1. silicon (Si) (Fd-3m), periodically ordered alloy containing 1 Al_Si per 16 Si lattice sites, neutral Si<sub>15</sub>Al supercell, space group F-43m, (111)[11-2] shear, all other stress components relaxed: r²SCAN volumetric strain at a shear strain of 1.4% 0.0 %, volumetric strain at a shear strain of 3.5% 0.0 %, volumetric strain at a shear strain of 7% -0.2 %, volumetric strain at a shear strain of 10.5% -0.3 %, volumetric strain at a shear strain of 14% -0.6 %, volumetric strain at a shear strain of 17.5% -0.9 %
2. gallium arsenide (GaAs) (F-43m), under [210] uniaxial tensile stress: r²SCAN volume change at 30% tensile strain 9.0 %
3. alumina (Al<sub>2</sub>O<sub>3</sub>) (R-3c), corundum prototype, shear system (01-12)[01-1-1], all other strains free to relax: r²SCAN volumetric strain at a shear strain of 21% 0.1 %, volumetric strain at a shear strain of 24.5% 0.4 %, volumetric strain at a shear strain of 28% 1.6 %
4. aluminum nitride (AlN) (P6<sub>3</sub>mc), periodically ordered alloy containing 1 Mg_Al per 8 Al lattice sites, wurtzite, charge-neutral Al<sub>7</sub>MgN<sub>8</sub> supercell, space group P3m1, (10-10)[-12-10] shear, other stress components relaxed: r²SCAN volumetric strain at a shear strain of 21% -2.2 %, volumetric strain at a shear strain of 22.8% -2.7 %, volumetric strain at a shear strain of 24.5% -3.4 %
5. germanium (Ge) (Fd-3m), periodically ordered alloy containing 1 Si_Ge per 2 Ge lattice sites, neutral GeSi supercell, space group F-43m, (111)[11-2] shear, all other stress components relaxed: r²SCAN volumetric strain at a shear strain of 1.4% 0.0 %, volumetric strain at a shear strain of 3.5% 0.0 %, volumetric strain at a shear strain of 7% 0.0 %, volumetric strain at a shear strain of 10.5% -0.1 %, volumetric strain at a shear strain of 14% -0.4 %, volumetric strain at a shear strain of 17.5% -0.7 %
6. GaN (P63mc), wurtzite structure, under a constant hydrostatic tension of 2 GPa, in tension along [2-1-10], other stresses relaxed, stress and strain counted from the hydrostatic state: r²SCAN volume change at 30% tensile strain 7.4 %
7. molybdenum disilicide (MoSi<sub>2</sub>) (I4/mmm), C11b-type, under equal biaxial tensile strains in (100), zero stress normal to the plane: r²SCAN relative volume change at 0.8% biaxial strain 1.2 %, relative volume change at 2% biaxial strain 3.1 %, relative volume change at 4% biaxial strain 6.2 %, relative volume change at 6% biaxial strain 9.5 %, relative volume change at 8% biaxial strain 12.6 %
8. hafnium oxide (HfO<sub>2</sub>) (P2<sub>1</sub>/c), baddeleyite, a < b < c, β = 100°, uniaxial tensile stress along [001]: r²SCAN volume change at 1% tensile strain 0.6 %, volume change at 2.5% tensile strain 1.3 %, volume change at 5% tensile strain 2.5 %, volume change at 6.2% tensile strain 3.2 %, volume change at 7.2% tensile strain 3.8 %, volume change at 7.5% tensile strain 3.9 %
9. Si3N4 (P63/m), β-Si3N4-type structure, in compression along [2-1-10], other stresses relaxed: r²SCAN (remark: the structure may change to another form before the highest stress) ΔV/V<sub>0</sub> at a compressive strain of 16% -7.9 %, ΔV/V<sub>0</sub> at a compressive strain of 16.2% -8.2 %, ΔV/V<sub>0</sub> at a compressive strain of 16.5% -8.2 %, ΔV/V<sub>0</sub> at a compressive strain of 17% -8.4 %, ΔV/V<sub>0</sub> at a compressive strain of 17.5% -8.5 %, ΔV/V<sub>0</sub> at a compressive strain of 18% -8.8 %
10. Ir (Fm-3m), in shear on (001) along [100], other stresses relaxed: r²SCAN volumetric strain at a shear strain of 1.4% 0.0 %, volumetric strain at a shear strain of 3.5% 0.1 %, volumetric strain at a shear strain of 7% 0.5 %, volumetric strain at a shear strain of 10.5% 1.1 %
11. cadmium telluride (CdTe) (F-43m), under (111)[11-2] shear, all other stress components relaxed: r²SCAN volumetric strain at a shear strain of 21% -1.7 %, volumetric strain at a shear strain of 24.5% -2.3 %, volumetric strain at a shear strain of 28% -3.0 %, volumetric strain at a shear strain of 31.5% -3.9 %, volumetric strain at a shear strain of 35% -4.8 %, volumetric strain at a shear strain of 38.5% -5.7 %
12. copper (Cu) (Fm-3m), (111) biaxial tension, equal in-plane strains, zero out-of-plane normal stress: r²SCAN (remark: past the first instability in r2SCAN) relative volume change at 12% biaxial strain 13.8 %, relative volume change at 14% biaxial strain 15.6 %, relative volume change at 16% biaxial strain 17.2 %, relative volume change at 18% biaxial strain 18.5 %